Calculated properties

Crystal; Symmetry; Case; Functional; Remark; Substitution energy E_sub [eV]
Sb2Se2Te; R-3m, no. 166; substitutional Sn on the Sb site (Sn_Sb), ε_biaxial = +3%, strain plane (0001) in the ordered-cell basis, doping level 1/14; r2SCAN; doubtful: it includes the strain energy of another functional's geometry; -0.12
Sr2In2GaPb; P3m1, no. 156; substitutional Au on the Ga site (Au_Ga), 1 of 4 replaced; PBE; -; -1.00
ordered Ge1.5Si1.5N4; R3, no. 146; substitutional O on the N site (O_N) (next to 3 Si), 1 of 16 replaced; MACE-MPA-0 (machine-learned potential); -; -2.02
bcc indium metal; -; Cd at a substitutional site (Cd_In), 1 of 32 replaced; r²SCAN+SOC; doubtful: it includes the strain energy of another functional's geometry; 0.03
ZnAl2; P-3m1, no. 164; substitutional Cd on the Al site (Cd_Al) (next to 12 Al), 1 of 16 replaced; PBEsol; -; 0.53
Hf3TaSe7Te; P3m1, no. 156; substitutional Re on the Ta site (Re_Ta), 1 of 4 replaced; PET-OMat-S (machine-learned potential); doubtful: it includes the strain energy of another functional's geometry; 1.50
HfTaCN; P1, no. 1; substitutional Zr on the Hf site (Zr_Hf) (site 2 of 3), 1 of 6 replaced; PBE; doubtful: it includes the strain energy of another functional's geometry; 0.00
ordered ReS1.5Se0.5; Pm, no. 6; substitutional P on the Se site (P_Se), 1 of 4 replaced; PET-MAD-S 1.6 (machine-learned potential); doubtful: it includes the strain energy of another functional's geometry; 0.07
MgSnSTe; R3m, no. 160; substitutional Se on the S site (Se_S), 1 of 13 replaced; MACE-MPA-0 (machine-learned potential); -; 0.09
SnSi5Ge6; C2, no. 5; substitutional Ga on the Sn site (Ga_Sn), 1 of 4 replaced; r2SCAN; doubtful; -0.21
Cs2ZrI6; Fm-3m; Ta substituting for Zr, 1 in 4; PET-OMat-S (machine-learned potential); -; 2.85
MgSb2O6; P42/mnm; N substituting for O (site 1 of 2), 1 in 24; SevenNet-0 (machine-learned potential); -; 4.67
TiMoN2; P-3m1, no. 164; substitutional B on the N site (B_N), 1 of 18 replaced; PBE; doubtful: it includes the strain energy of another functional's geometry; 2.63
Ti2NbVO8; P1; Pb substituting for Ti (site 2 of 2), 1 in 6; PBEsol; doubtful: it includes the strain energy of another functional's geometry; 5.42
CdSiN2; R3m, no. 160; substitutional Cu on the Cd site (Cu_Cd), 1 of 7 replaced; PW91; doubtful: it includes the strain energy of another functional's geometry; 0.07
hafnium silicon telluride; P4/nmm, no. 129; substitutional Se on the Te site (Se_Te), 1 of 8 replaced; PET-OMAD-S (machine-learned potential); doubtful: it includes the strain energy of another functional's geometry; -0.81
WMo2ReS8; Pmm2, no. 25; substitutional Fe on the Mo site (Fe_Mo) (site 2 of 2), 1 of 4 replaced; PBE+D3(BJ); -; 2.74
SnSi5; Fmm2, no. 42; substitutional Ge on the Si site (Ge_Si) (site 6 of 7), 1 of 30 replaced; optB88-vdW; doubtful: it includes the strain energy of another functional's geometry; 0.01
disilicon dinitride oxide; Cmc21, no. 36; substitutional Ga on the Si site (Ga_Si), 1 of 12 replaced; SevenNet-l3i5 (machine-learned potential); -; 3.42
Mo4S3Se2Te3; Cm, no. 8; substitutional Bi on the Te site (Bi_Te) (site 3 of 3), 1 of 6 replaced; optB88-vdW; doubtful: it includes the strain energy of another functional's geometry; 1.19
rhombohedral trinickel carbide; -; substitutional Au on the Ni site (Au_Ni), 1 of 24 replaced; PBE; doubtful: it includes the strain energy of another functional's geometry; 1.56
CuZnAl4; I422, no. 97; substitutional Li on the Cu site (Li_Cu), 1 of 4 replaced; PET-OMat-S (machine-learned potential); -; 0.36
copper cobalt sulfide; I41/amd, no. 141; substitutional Ag on the Cu site (Ag_Cu), 1 of 4 replaced; rev-vdW-DF2; doubtful: it includes the strain energy of another functional's geometry; 0.88
nickel disilicide; Immm, no. 71; substitutional In on the Si site (In_Si), biaxial ε∥ = +2% on (110), doping level 1/16; PBEsol; -; 0.95